Simulation summary

otherwise Cl-covered Si(001)-2×1, reaction SnCl2(g) → SnCl2* (addition to dangling bonds; the Sn atom bridges the two sites) at the two atoms of one dimer (bare Si and bare Si), 2.36 nm² cell / RPBE//r2SCAN+rVV10 (remark: not checked against measurements) / reaction energy ΔEr with respect to the isolated reactants: -0.23 eV
amorphous HfO2 with 6.7 OH per nm², reaction Hf(NEtMe)4 → HfC12H32N4(H)* (in which the surface's O-H bond parts, with what it took from the surface in brackets; Hf(NEtMe)4 = tetrakis(ethylmethylamido)hafnium) at a full inhibitor layer of acetylacetone (enol) (bound by Hacac + OH* → C5H7O2* + H2O; 3.3 per nm²), 1.19 nm² cell / optB88-vdW//r2SCAN+rVV10 (remark: not checked against measurements; a product has no bond to the surface, and might desorb; one patch of a glass that a learned potential made) / final-state energy with products adsorbed, relative to reactants at infinite separation: 0.19 eV
bare TiN(100), reaction MoF6 → MoF5* + F*, 1.16 nm² cell / RPBE//r2SCAN+rVV10 (remark: not checked against measurements; the path was followed in a higher electronic state) / final-state energy with products adsorbed, relative to reactants at infinite separation: -4.51 eV
MoO₂Cl₂_ads + SiH₃_ads → MoO₂Cl_ads + SiH₃Cl_ads over Mo(110) / r2SCAN+rVV10//rev-vdW-DF2 (remark: this method puts whole depositions too far uphill) / ΔrE for separately adsorbed species: 0.61 eV
RhCl(PF₃)* dissociation into RhCl* and PF₃* on Rh(111) with 2.0 preadsorbed CN per nm², supercell area of 1.01 nm² / optB88-vdW//rev-vdW-DF2 (remark: this method puts whole depositions too far uphill) / ΔrE for separately adsorbed species: -0.40 eV
the reaction CHCHCH(O)CHCCC* + O* → CCHCH(O)CHCCC* + OH* on Ru(10-11) / rev-vdW-DF2 (remark: not checked against measurements) / ΔrE for separately adsorbed species: -0.14 eV
reaction Ti(N(CH3)2)(Cp)* → Ti(N(CH3)2)* + (Cp)* on Si-terminated C49-TiSi2(021) (axes a < c < b) / r2SCAN+rVV10//rev-vdW-DF2 (remark: this method puts whole depositions too far uphill) / ΔrE for separately adsorbed species: 0.94 eV
reaction Ir(acac)(CO)2* + O* → Ir(CH3C(O)CC(CH3)O)(CO)2* + OH* on Ir(111), acac: acetylacetonate / r2SCAN+rVV10//rev-vdW-DF2 (remark: this method puts whole depositions too far uphill) / ΔrE for separately adsorbed species: -0.02 eV
Pt(CH₃)(CO)₂* decomposition to Pt(CO)₂* + CH₃* on an Si-terminated PtSi(011) slab with axes labelled so that b < a < c / RPBE//rev-vdW-DF2 (remark: this method puts whole depositions too far uphill) / ΔrE for separately adsorbed species: -1.69 eV
amorphous SiO₂ with 4.1 OH/nm², reaction [C4H12NSi]* + Mo(PhEt)2 → [C4H12NSi]Mo(PhEt)* + PhEt (Mo(PhEt)2 = bis(ethylbenzene)molybdenum) at a full inhibitor layer of bis(dimethylamino)dimethylsilane (bound by SiMe2(NMe2)2 + H* → SiC4H12N* + C2H7N; 2.1 per nm²), surface cell area 1.45 nm² / rev-vdW-DF2//r2SCAN+rVV10 (remark: not checked against measurements; one patch of a glass that a learned potential made; the slab has a lower form) / energy of the separated products relative to the separated reactants: 1.86 eV
bond cleavage in MoOCl₂* yielding MoOCl* and Cl* on the Mo/N-terminated (001) facet of β-phase Mo₂N / optB88-vdW//rev-vdW-DF2 (remark: this method puts whole depositions too far uphill) / ΔrE for separately adsorbed species: -0.51 eV
β-Si3N4(0001) with 6.0 OH and 6.0 NH per nm², reaction O-H* + Ru(acac)2(CO)2 → O-Ru(acac)(CO)2* + Hacac (Ru(acac)2(CO)2 = bis(acetylacetonato)dicarbonylruthenium), 1.50 nm² cell / HSE06-D3(BJ)//r2SCAN+rVV10 (remark: not checked against measurements; the slab has a lower form) / final-state energy with products adsorbed, relative to reactants at infinite separation: -0.16 eV / energy of the separated products relative to the separated reactants: 0.63 eV / energy of the separated products relative to the separated reactants, with surface annealing: 0.42 eV / energy of desorption of the volatile product: 0.78 eV
reaction Al(iPr-amd)* → Al* + iPr-amd* on Al-terminated θ-CuAl2(001), iPr-amd: N,N'-diisopropylacetamidinate / rev-vdW-DF2 (remark: this method puts whole depositions too far uphill) / ΔrE for separately adsorbed species: -0.33 eV
CH₂CCH* dissociation to CH₂C* and CH* on the mixed Ni/Si termination of NiSi(010) (b < a < c setting) / r2SCAN+rVV10//rev-vdW-DF2 (remark: not checked against measurements) / ΔrE for separately adsorbed species: 0.00 eV
CoH* → Co* + H* on Si-terminated CoSi₂(111) / optB88-vdW//rev-vdW-DF2 (remark: this method puts whole depositions too far uphill) / ΔrE for separately adsorbed species: -0.17 eV
reaction dmap* → CH3N(CH3)CH2C(CH3)O* + H* on Cu(111), dmap: 1-dimethylamino-2-propoxide / optB88-vdW//rev-vdW-DF2 (remark: not checked against measurements) / ΔrE for separately adsorbed species: 0.74 eV
the reaction SiH3SiHSiH3* → SiH3SiH* + SiH3* on Si-terminated tetragonal WSi2(112) / r2SCAN+rVV10//rev-vdW-DF2 (remark: not checked against measurements) / ΔrE for separately adsorbed species: -0.66 eV
surface reaction Ti(C₂H₅)Br₃* → Ti(C₂H₄)Br₃* + H* on the Al-terminated γ-TiAl(110) surface / r2SCAN+rVV10//rev-vdW-DF2 (remark: this method puts whole depositions too far uphill; the slab's lower magnetic state isn't used) / ΔrE for separately adsorbed species: 0.07 eV
the reaction Al(Me-amd)(CH3)* → Al(Me-amd)* + CH3* on Al/Co-terminated CoAl(110), Me-amd: N,N'-dimethylacetamidinate / rev-vdW-DF2 (remark: this method puts whole depositions too far uphill) / ΔrE for separately adsorbed species: -0.29 eV
pristine W(110), reaction Hf(MeCp)2Me(OMe) → Hf(MeCp)2(OMe)* + Me* (Hf(MeCp)2Me(OMe) = methoxo(methyl)bis(methylcyclopentadienyl)hafnium), surface cell area 1.13 nm² / RPBE//r2SCAN+rVV10 (remark: not checked against measurements) / energy change from isolated reactants to adsorbed products, surface annealed: -0.85 eV
formation of MoOBr₂* and H₂O* from MoO(OH)Br₂* and H* on Si-terminated MoSi₂(10-11) (hexagonal phase) / optB88-vdW//rev-vdW-DF2 (remark: this method puts whole depositions too far uphill) / ΔrE for separately adsorbed species: 0.37 eV
amorphous TiO2 with 4.1 OH per nm², reaction O-H* + Hf(NMe2)4 → O-Hf(NMe2)3* + HNMe2 (Hf(NMe2)4 = tetrakis(dimethylamido)hafnium) at a full inhibitor layer of acetic acid (bound by AcOH + OH* → C2H3O2* + H2O; 4.1 per nm²), less one molecule per cell,, 1.46 nm² cell / optB88-vdW//r2SCAN+rVV10 (remark: not checked against measurements; one patch of a glass that a learned potential made) / final-state energy with products adsorbed, relative to reactants at infinite separation: -2.66 eV / energy of the separated products relative to the separated reactants: -1.90 eV
otherwise H-covered Si(001)-2×1, reaction Si2H6(g) → SiH3* + SiH3* (dissociative adsorption; SiH3 goes to the Si atom and SiH3 to the Sn atom) at the two atoms of one dimer (bare Si and bare Sn), 2.36 nm² cell / HSE06-D3(BJ)//r2SCAN+rVV10 with a CCSD(T) cluster correction (remark: not checked against measurements; one fragment hasn't reached its own site; other bonds change too) / energy of reaction, from isolated reactants to product: -0.59 eV
amorphous Al₂O₃ with 7.2 OH/nm², reaction O-H* + MoOCl4 → O-MoOCl3* + HCl at a full inhibitor layer of bis(dimethylamino)dimethylsilane (bound by SiMe2(NMe2)2 + H* → SiC4H12N* + C2H7N; 1.8 per nm²), less one molecule per cell,, surface cell area 1.11 nm² / optB88-vdW//r2SCAN+rVV10 (remark: not checked against measurements; one patch of a glass that a learned potential made; other bonds change too; the slab has a lower form) / final-state energy with products adsorbed, relative to reactants at infinite separation: -1.86 eV / energy of the separated products relative to the separated reactants: -1.35 eV